Simulation summary

formula, method, remark, result
a-Hf-La-Al-Zr-O (cation ratio Hf:La:Al:Zr = 37:31:25:7), r²SCAN+rVV10, a learned potential made the glass, density 6.72 g/cm³
amorphous antimony-sulfur (22 at.% Sb and 78 at.% S), r²SCAN+rVV10, a learned potential made the glass, density 3.18 g/cm³
amorphous B-doped SiO₂ (22 cation % B), r²SCAN+rVV10, a learned potential made the glass, density 2.144 g/cm³; Young's modulus 54.537 GPa; mean coordination of the cations 3.766; mean bond length 1.575 Å; formation energy -2.876 eV/atom
a-Al₂₅.₂B₁₈.₂O₃₉.₆N₁₇, r2SCAN meta-GGA, a learned potential made the glass, static dielectric constant 7.463